First-principles data

| Crystal | Case | Method | Remark | Fermi contact term a_iso for ⁶⁷Zn [MHz] | Smallest-magnitude principal value of the ⁶⁷Zn hyperfine tensor [MHz] | Principal ⁶⁷Zn HFCC (middle in magnitude) [MHz] | Principal ⁶⁷Zn hyperfine coupling constant of largest magnitude [MHz] |
|---|---|---|---|---|---|---|---|
| low-density a-InGaZnO4 (ρ = 4.75 g/cm³) | Zn atom (neighbours O at 1.89, 1.90 and 2.04 Å; nearest metal In at 2.83 Å; 1.87 Å from the defect) at an O vacancy (charge +1; the missing O was bonded to 1 In, 1 Ga and 1 Zn; nearest metals Zn at 1.9 Å, In at 2.1 Å, Ga at 2.1 Å, Ga at 3.1 Å and Zn at 3.7 Å) | r²SCAN | not checked against measurements; a learned potential made the glass; the isotropic part lacks core polarization; this form is never the stable one in HSE06 | 66.3 | 60.3 | 61.4 | 77.2 |
| amorphous mixed oxide of indium, gallium and zinc in the atomic proportions 1:3:6 | Zn atom (neighbours O at 1.93, 1.98, 2.01 and 2.33 Å; nearest metal Zn at 2.73 Å; 3.74 Å from the defect) at an O vacancy (charge +1; the missing O was bonded to 2 Ga and 1 Zn; nearest metals Ga at 1.7 Å, Zn at 2.6 Å, Zn at 3.1 Å, Ga at 3.2 Å and Zn at 3.5 Å) | LAK on r2SCAN geometries | not checked against measurements; a learned potential made the glass; the isotropic part lacks core polarization; this form is never the stable one in HSE06 | 11.1 | 11.0 | 11.0 | 11.3 |
| a-GaZnO (Ga:Zn = 1:5) | Zn atom (neighbours O at 1.90, 1.92 and 1.98 Å; H at 1.72 Å; nearest metal Ga at 2.85 Å; 1.72 Å from the defect) at interstitial H (charge 0; as H on metal; nearest metals Zn at 1.6 Å, Zn at 1.7 Å, Zn at 2.6 Å, Zn at 2.7 Å and Ga at 3.3 Å) | r²SCAN | a learned potential made the glass; the structure isn't a minimum in HSE06; the isotropic part lacks core polarization; this form is never the stable one in HSE06 | -30.9 | -23.3 | -28.5 | -40.8 |
| amorphous Ga-Zn oxide (Ga:Zn = 1:1) | Zn atom (neighbours O at 1.93, 1.97 and 2.03 Å; nearest metal Ga at 2.77 Å; 1.91 Å from the defect) at an O vacancy (charge +1; the missing O was bonded to 2 Ga and 2 Zn; nearest metals Ga at 1.9 Å, Zn at 1.9 Å, Zn at 2.5 Å, Zn at 3.0 Å and Ga at 3.1 Å) | HSE06 on r2SCAN geometries | not checked against measurements; a learned potential made the glass; the isotropic part lacks core polarization; this form is never the stable one in HSE06 | 128 | 122 | 123 | 140 |
| a-GaZnO (Ga:Zn = 1:2) | Zn atom (neighbours O at 1.91, 1.98 and 2.11 Å; nearest metal Ga at 3.05 Å; 2.01 Å from the defect) at an O vacancy (charge +1; the missing O was bonded to 1 Ga and 2 Zn; nearest metals Ga at 1.7 Å, Zn at 2.0 Å, Zn at 2.3 Å, Ga at 3.2 Å and Ga at 3.5 Å) | LAK on r2SCAN geometries | not checked against measurements; a learned potential made the glass; the isotropic part lacks core polarization; this form is never the stable one in HSE06 | 112 | 105 | 107 | 124 |
| a-InZnO (In:Zn = 1:3) | Zn atom (neighbours O at 1.91 and 1.94 Å; H at 1.67 and 1.70 Å; nearest metal Zn at 2.79 Å; 1.67 Å from the defect) at an O vacancy holding two H (charge +1; as two H on metals; the missing O was bonded to 4 Zn; nearest metals Zn at 1.7 Å, Zn at 2.0 Å, Zn at 2.5 Å, Zn at 3.2 Å and Zn at 3.5 Å) | HSE06 on r2SCAN geometries | a learned potential made the glass; the structure isn't a minimum in HSE06; the isotropic part lacks core polarization; this form is never the stable one in HSE06 | -7.3 | 13.2 | -16.5 | -18.6 |
| amorphous mixed oxide of indium, gallium and zinc in the atomic proportions 1:1:4 | Zn atom (neighbours O at 1.94, 1.94 and 1.95 Å; H at 1.72 Å; nearest metal Zn at 3.00 Å; 1.72 Å from the defect) at interstitial H (charge 0; as H on metal; nearest metals Zn at 1.7 Å, Zn at 1.8 Å, Ga at 3.1 Å, Ga at 3.2 Å and Zn at 3.7 Å) | r²SCAN | a learned potential made the glass; the structure isn't a minimum in HSE06; the isotropic part lacks core polarization; this form is never the stable one in HSE06 | 7.5 | 1.1 | -6.0 | 27.3 |